monoclinic zirconium dioxide, palladium replacing zirconium (Pd_Zr), charge -3, spin 1/2, about C1 symmetry, nucleus: Zr with 7 O at 1.96 to 2.31 Å, 3.69 Å from the atom with the most spin | HSE06 (remark: hardly checked against measurements for such a metal; the isotropic part is numerically unsure by about 3 MHz; the isotropic part lacks core polarization) | smallest-magnitude principal value of the ⁹¹Zr hyperfine tensor: -1.31 MHz | ⁹¹Zr principal hyperfine coupling constant of intermediate magnitude: -2.46 MHz | A(⁹¹Zr) principal value (largest in magnitude): -3.18 MHz